DFT results

Within PBE+rVV10L, In_Ge (site 3 of 3) in ordered Sn₀.₂₅Ge₀.₃₇₅Si₀.₃₇₅ (space group P3m1) (1/12 substitution) (remark: doubtful: it includes the strain energy of another functional's geometry) is found to have an energy of substitution of 0.6 eV.
Within DFT-r2SCAN, Ta substituting for Zr in cubic SrZrO3 (space group Pm-3m) (1 in 8) (remark: doubtful: it includes the strain energy of another functional's geometry) is found to have an energy of substitution of 2.4 eV.
P_Ge in GeSi₂ (space group P3̄m1) (+1% equibiaxial strain in (0001) ∥ cubic {111}, replacing 1 in every 8) was studied in DFT-r2SCAN (remark: doubtful: it includes the strain energy of another functional's geometry), where its energy of substitution equals 0.5 eV.
Al_Ni in KNi₂Se₂ (space group I4/mmm) (1/10 substitution) was studied in DFT-r2SCAN, where its energy of substitution equals -1.1 eV.
Within DFT (LDA), Cl_Se in ordered SnS₁.₅Se₀.₅ (space group Imm2) (1/4 substitution) (remark: doubtful: it includes the strain energy of another functional's geometry) is found to have an energy of substitution of -1.0 eV.
Within MACE-MPA-0 (machine-learned potential), Cl substituting for Br in rock-salt LiBr (space group Fm-3m) (1 in 16) is found to have an energy of substitution of -0.4 eV.
Within PET-MAD-S 1.6 (machine-learned potential), Al substituting for Si (site 1 of 2) in SnSi4Ge5 (space group I-4m2) (1 in 12) is found to have an energy of substitution of -0.1 eV.
Within PET-OMAD-S+D3(BJ) (machine-learned potential), Sb_Sn (next to 6 Se) in S₄Se₄Sn₃Ti (space group P3m1) (1/9 substitution) is found to have an energy of substitution of 0.5 eV.
C_P in BaMn₂P₂ (space group I4/mmm) (1/10 substitution) was studied in DFT-r2SCAN (remark: doubtful: it includes the strain energy of another functional's geometry), where its energy of substitution equals 2.1 eV.
Within DFT-r2SCAN, Zn_Al (next to 9 Al and 2 Ru) in Al₁₂CuRu (space group Amm2) (1/48 substitution) is found to have an energy of substitution of 0.2 eV.
Ga_Pt (4-fold site) in HgPt₂Se₃ (space group P3̄m1) (1/12 substitution) was studied in DFT-r2SCAN, where its energy of substitution equals 0.5 eV.
Within WC, Te_As (site 4 of 4) in ordered In₀.₇₅Ga₀.₂₅As (space group R3m) (1/16 substitution) (remark: doubtful: it includes the strain energy of another functional's geometry) is found to have an energy of substitution of 0.3 eV.
Gd_Ga in alpha-Ga₂O₃ (space group R3̄c) (1/16 substitution) was studied in DFT-PBEsol, where its energy of substitution equals -2.7 eV.
Within DFT (LDA), Mg substituting for Bi in Bi2Sb2SeTe5 (space group P-1) (1 in 6) (remark: doubtful) is found to have an energy of substitution of -0.9 eV.
Within DFT-PBE, As_Se (site 1 of 6) in HfSe₆SnZr (space group P3m1) (1/24 substitution) (remark: doubtful: it includes the strain energy of another functional's geometry) is found to have an energy of substitution of 1.4 eV.
Fe_Al (site 2 of 3) in Al₃Ga₂InN₆ (space group P1) (1/9 substitution) was studied in r²SCAN+rVV10 (remark: doubtful: it includes the strain energy of another functional's geometry), where its energy of substitution equals 3.5 eV.